First-principles data

Compound & Case & Functional & Remark & Result \\
\hline
OH-terminated α-Al2O3(0001) with a bridging OH density of 15.3 nm⁻² & ordered monolayer of the aminosilane C8H21NSi (O-H* + R-SiMe2(NMe2) → O-SiMe2R* + HNMe2, R = butyl) & rev-vdW-DF2 & this kind of calculation missed its lab check & most stable coverage by energy per molecule (among 2.04, 2.56 and 3.41) 2.56 molecules/nm² \\
bare Cu(100) & ordered monolayer of the sulfonic acid C18H38O3S (R-SO3H → RSO3* + ½ H2, R = octadecyl) & r2SCAN+rVV10 on rev-vdW-DF2 geometries & this kind of calculation missed its lab check & most stable coverage by energy per molecule (among 3.94, 4.51 and 5.26) 4.51 molecules/nm² \\
pristine TiN(100) & ordered monolayer of the carboxylic acid C9H18O2 (R-COOH → RCOO* + ½ H2, R = octyl) & optB88-vdW on rev-vdW-DF2 geometries & this kind of calculation missed its lab check & most stable coverage by energy per molecule (among 3.2, 3.74 and 4.48) 4.48 molecules/nm² \\
(001) face of bare monoclinic HfO2 & ordered monolayer of the thiol C2H6S (R-SH → RS* + H*, R = ethyl, H* on a surface anion) & r2SCAN+rVV10 on rev-vdW-DF2 geometries & this kind of calculation missed its lab check & energetically most favourable coverage on a per-molecule basis, of 2.53 and 3.79 2.53 molecules/nm² \\